Calculated properties

When LiRbCl$_{2}$ in P4/nmm is calculated with HSE06, the calculated smallest direct gap is 6.447 eV.

When VZnCaO$_{4}$ in Imma is calculated with PBEsol, the formation energy from the elements is -2.24 eV per atom.

When CsCa$_{2}$NaCl$_{6}$ in R3 is calculated with BLYP, the effective mass of electrons is 0.43 m_0.

We ran MACE-MPA-0 (machine-learned potential) on EuFeCoP2 in I-4m2 and found that its volume is 14.8 Å3/atom.